Simulation summary

formula & symmetry & theory & remark & mixing enthalpy with respect to Pm Sn3GeSi2N8 and Pm Zr3GeSi2N8 [meV atom⁻¹] \\
\hline
Zr2SnGeSi2N8 & Pm & PBEsol & doubtful: the cell and its end members may not have kept one structure & 5.301 \\
monoclinic ZrSn2GeSi2N8 & No. 6 & PBE & doubtful: the cell and its end members may not have kept one structure & 11.23 \\